Calculated properties

K4SnSb2F14 (P-1, #2) was studied in r2SCAN shifted to the HSE06 gap, where its index of refraction at 589 nm for light polarized 51° from the c-axis equals 1.51, its refractive index at 589 nm for light polarized at 11° to a equals 1.54 and its index of refraction at 589 nm for light polarized 41° from the c-axis equals 1.55. Ca2MnO3(PO4) (Cm, #8) was studied in r2SCAN+U shifted to the HSE06 gap, where its refractive index at 589 nm for light polarized at 23° to a equals 1.83, its nb(589 nm) equals 1.90 and its index of refraction at 589 nm for light polarized 34° from the c-axis equals 1.91. double perovskite Sr2GdNbO6 was studied in r2SCAN shifted to the HSE06 gap, where its n (λ = 589 nm, E nearly ⊥ ab) equals 2.06, its nb(589 nm) equals 2.06 and its refractive index at 589 nm for light polarized at 8° to a equals 2.07. (NH4)2Cd3(SO4)3(OH)2·2H2O (Cmc21, #36) was studied in r2SCAN+rVV10 shifted to the HSE06 gap, where its refractive index at 589 nm for light polarized along a equals 1.64, its nb(589 nm) equals 1.63 and its refractive index nc at 589 nm equals 1.63. Within r2SCAN+rVV10 shifted to the HSE06 gap, RbYZnBr6 (P312) is found to have a no(589 nm) of 1.84 and a refractive index nc at 589 nm of 1.80. IrTlPbH6 (P3m1, #156) was studied in r2SCAN shifted to the HSE06 gap with spin–orbit coupling, where its no(589 nm) equals 3.00 and its refractive index nc at 589 nm equals 2.73. Within r2SCAN+rVV10 shifted to the HSE06 gap, RbPbPS4 (P212121, #19) is found to have a refractive index at 589 nm for light polarized along a of 2.49, a nb(589 nm) of 2.43 and a refractive index nc at 589 nm of 2.36. LaOSe (Cmce, #64) was studied in r2SCAN shifted to the HSE06 gap, where its refractive index at 589 nm for light polarized along a equals 2.32, its nb(589 nm) equals 2.98 and its refractive index nc at 589 nm equals 2.98.